First-principles data

m-ZrO2, tantalum–yttrium complex (Ta_Zr–Y_Zr), charge -1, spin 1/2, about C1 symmetry, nucleus: Zr with 7 O at 2.01 to 2.31 Å, 3.93 Å from the atom with the most spin by HSE06 (remark: not checked against measurements) => CQ(⁹¹Zr) -28.1 MHz, EFG asymmetry (Vxx − Vyy)/Vzz 0.43